DFT results

According to DFT (r2SCAN), a (210)-oriented Zr8ZnN4 surface [I4/m] has a surface energy γ of 1.88 J m⁻².
At the r²SCAN+rVV10 level, a (11-20)-oriented Cd3MgSb8Si2Br16 surface [P3m1] shows a surface energy γ of 0.41 J m⁻².
At the DFT (r2SCAN) level, a (10-11)-oriented Mo5TaHTe6I2 surface [P31] shows a surface energy γ of 0.24 J m⁻².
At the r²SCAN+rVV10 level, a (012)-oriented As4S3 surface [Pnma] shows a surface energy γ of 0.18 J m⁻².
According to r²SCAN+rVV10, a (001)-oriented ordered Mg0.25Hg0.75Te surface [I-42m] has a surface energy γ of 0.23 J m⁻².
According to DFT (PBEsol), the (103) surface of AcRhSi3 [I4mm] has a surface energy γ of 1.43 J m⁻².
At the DFT (r2SCAN) level, a (132)-oriented Hf9ScN12 surface [C2/m] shows a surface energy γ of 1.44 J m⁻².
According to DFT (r2SCAN), the (0001) surface of Ru2Ir3B3 [P63/mmc] has a surface energy γ of 2.59 J m⁻².
According to DFT (r2SCAN), the (100) surface of Ni13Pd2 [P-1] has a surface energy γ of 2.09 J m⁻².
According to DFT (r2SCAN), a (131)-oriented Ga2CuMg surface [Cmcm] has a surface energy γ of 0.99 J m⁻².
According to r²SCAN+rVV10, a (110)-oriented BiSn2Sr surface [P4/mmm] has a surface energy γ of 0.55 J m⁻².
At the r²SCAN+rVV10 level, the (112) surface of Y4Ag2Sb [I-42d] shows a surface energy γ of 1.17 J m⁻².